Simulation summary

With r²SCAN ΔSCF, we obtain for an In atom (neighbours O at 2.06, 2.19, 2.24 and 2.32 Å; H at 1.73 Å; nearest metal Zn at 2.94 Å; 1.73 Å from the defect) at an O vacancy holding one H (charge +1; as H on metal; the missing O was bonded to 3 Ga and 1 Zn; nearest metals Ga at 2.1 Å, Zn at 2.2 Å, Ga at 2.4 Å, Ga at 2.5 Å and Ga at 3.1 Å) in amorphous InGaZnO4 of low density (5.53 g/cm³) (remark: not checked against measurements; a learned potential made the glass; the structure isn't a minimum in HSE06; without the cell's charged background, about 0.2 eV higher per unit of positive charge) a core-level In 3d binding-energy shift (relative to its element's mean in the defect-free film) of 0.22 eV.